Calculated properties

transition-state theory on HSE06-D3(BJ)//r2SCAN+rVV10 gives H2 adsorbed on a full inhibitor layer of pyrrole (bound by pyrrole + OH* → C4H4N* + H2O; 2.7 per nm²) on a-Al2O3 with a surface OH coverage of 7.2 per nm² (A = 1.11 nm², P = 10 Pa) (remark: r2SCAN+rVV10 missed its lab check on layers' densities and losses; one patch of a glass that a learned potential made; the slab has a lower form) a base-10 logarithm of the equilibrium fractional coverage of the intact adsorbate at 250 °C, without reactions of -8.1.